ZnAl2Si2 (P4/mmm) by DFT-r2SCAN -> density 3.79 g/cm³, energy above competing phases 276 meV/atom, cohesive energy 3.32 eV/atom, states at Fermi level 0.38 per eV per atom